* single Zn adatom on clean TaC(100): r2SCAN+rVV10 nearest-neighbor C distance at the saddle point of the minimum-barrier hop 2.19 Å, adatom height at the transition state of the easiest hop, relative to the clean surface's outermost atom 2.09 Å, Bader charge at the transition state of the lowest-barrier hop -0.01 e, magnitude of the Hirshfeld atomic spin population N↑ − N↓ of the adatom at the easiest hop's saddle point 0.00 Bohr magnetons
* added Mg atom in a-HfO₂, E_F − E_VBM = E_g/2: r2SCAN+rVV10 on r2SCAN geometries (remark: not checked against measurements; a learned potential made the glass) preferred charge state 2 e
* a free-standing (001) film of 6 cation layers cut from monoclinic (P21/c) ZrO2, 2×1 cell, bare, doped with 1 Be for Zr and 1 O vacancy per 54 Å² cell, dopants in the second cation layer: r2SCAN+rVV10 (remark: not checked against measurements; the k-mesh can miss a band edge) vacuum level on the side nearer the dopants minus the valence band edge energy 8.07 eV, IE (face away from the dopants) 8.11 eV, depth of the conduction band minimum below the vacuum level of the face near the dopants 3.87 eV, E_vac − E_CBM at the far surface 3.91 eV, calculated band gap E_g (counting any surface states) 4.20 eV
* an extra W atom in amorphous Zr2Al2O7, charge +6, Fermi level at mid-gap, mean over cells' lowest sites: PBEsol on r2SCAN geometries (remark: not checked against measurements; a learned potential made the glass) dissolution energy relative to bulk W 1.87 eV, E_sol (ref. free W atom) -7.28 eV
* TaAl3 in I4/mmm, D022 structure, under a constant hydrostatic pressure of 4 GPa, in tension along [001], other stresses relaxed, stress and strain counted from the hydrostatic state: r2SCAN (remark: past the first instability in r2SCAN) volumetric strain at a tensile strain of 17.5% 13.6 %, volumetric strain at a tensile strain of 20% 15.7 %, volumetric strain at a tensile strain of 22.5% 17.7 %, volumetric strain at a tensile strain of 25% 19.8 %, volumetric strain at a tensile strain of 27.5% 22.0 %, volumetric strain at a tensile strain of 30% 24.1 %
* F-43m ZnSe containing 3.4×10²⁰ cm⁻³ of Br_Se defects (1.56% of Se sites), periodically doped with neutral impurities, r2SCAN cell parameters from before doping, excluding SOC: LAK on r2SCAN geometries (remark: not checked against measurements) ε_F − ε_c 0.789 eV
* silicon-I, substitutional Te dopant adjacent to an interstitial F atom (Te(Si)–Fᵢ), charge 0, spin 1/2, about C3v symmetry, nucleus: Si with 4 Si at 2.35 to 2.36 Å, 5.78 Å from the atom with the most spin, mean of 3 alike: HSE06 (remark: the cell is far too small for this state; sensitive to the k-mesh) net spin within the atom's Voronoi cell 0.004 electrons, PAW-sphere s spin population of the atom 0.003 electrons
* a single Sn adatom on bare TiC(100), unreacted with the surface: r2SCAN+rVV10 (remark: this method missed its lab check) adatom binding energy E_b, free-atom reference (positive = bound) 2.86 eV
* a-InGaZnO₄ (6.9 OH/nm²), gain peak (mostly the O-H stretch of weakly hydrogen-bonded OH bonded to Ga and W) in the infrared difference spectrum (after less before, reacting groups only, field normal to the surface, 20 cm-1 line width) of the step O-WF5* + H2O → O-WF4(OH)* + HF (earlier: WF6 binds at O-H and loses F as HF), slab model with a cell area of 1.2 nm²: r2SCAN+rVV10 (remark: not checked against measurements; one small patch, and a learned potential made the glass; the product may have lower forms) IR intensity gain per cell, expressed as a single line of equal peak height 42 km/mol
* Si2N2O, recoiling O atom, sinoite structure, axes c < b < a, bonded to 2 Si, 200-atom cell at 0 K, kicked about 3° off the line of one of its bonds, towards that neighbour, 3° from pointing at a bonded neighbour, 84° from the c axis, on a line that passes 0.1 Å from the Si atom 1.6 Å ahead, one trajectory after a recoil of 51.4 eV: r2SCAN molecular dynamics (remark: the pseudopotentials are a few % off in the closest collision) recoil atom displacement after 312.28 fs 4.13 Å
* (011̄2)-oriented InF₃ surface, ligand transfer F* + Si(CH3)3(NMe2) → NMe2* + SiF(CH3)3, which hands NMe2 to a top In atom (originally bonded to 6 F), in-plane supercell area: 1.17 nm2: HSE06-D3(BJ)//r2SCAN+rVV10 (remark: r2SCAN+rVV10 missed its lab check on barriers; a lower path may exist; includes a rearrangement after desorption) largest cumulative energy rise from any state to a later one on the reaction and desorption pathway 0.85 eV
* the reactant complex of the gas-phase protolysis InCl3 + H2O2 → In(OOH)Cl2 + HCl, singlet: ωB97M-V//ωB97X-D3(BJ) (remark: not checked against measurements) ΔH(298 K) relative to separated reactants -73.9 kJ mol⁻¹
* amorphous oxide of In and Ga in the atomic ratio 2:1, O atom (bonded to 4 In and 1 Ga at 2.22 to 2.39 Å), quenched sample no. 7, free of defects: LAK on r2SCAN geometries (remark: such values missed their lab check; a learned potential made the glass) C_Q (e²qQ/h) of ¹⁷O 1.98 MHz
* reaction Al(CH₃)₂Cl* → Al(CH₃)Cl* + CH₃* on the Al/Rh termination of RhAl(110) precovered by F at 11.9 per nm², periodic surface cell of 1.01 square nanometres: r2SCAN+rVV10//rev-vdW-DF2 (remark: the same calculation in rev-vdW-DF2 missed its lab check on clean surfaces' barriers; the surface itself rearranges; the layer rearranges into a higher form than its reference, and a lower one may exist; an adsorbed state may be short-lived; it may split as it lands; the layer has a lower arrangement that the search missed; the saddle has no imaginary mode on a rigid slab; may include a further rebuilding of the surface) activation energy (E_a) relative to the adsorbed reactant state 0.01 eV
* interstitial B at the coincidence interface of Si-terminated CoSi2(111) with bcc Ta(110), most stable site, 1 solute atom per 1.22 nm² of interface area, commensurate at 5:8 surface cells, rotation 24.7°, ε(Ta) = 0.5% and -1.5%: r2SCAN (remark: an idealized interface, with no sites tried inside the Ta) minimum B-Co distance from the solute 2.00 Å, minimum B-Si distance from the solute 2.07 Å, minimum B-Ta distance from the solute 2.15 Å, B solute charge from Bader analysis -1.35 e, boron solute atomic volume from Voronoi analysis 10.2 Å³
* the reaction Ta(CH3O)5(NH3)* → Ta(CH3O)5* + NH3* on N-terminated ε-TaN(10-11): harmonic transition-state theory on RPBE//rev-vdW-DF2 log10 k_f(200 °C) in s⁻¹ 13.0, log10 k_f(300 °C) in s⁻¹ 13.1, log10 k_f(400 °C) in s⁻¹ 13.1, log10 of the reverse rate coefficient in s⁻¹ per surface site at 300 °C, for unit coverages of the reacting species -1.2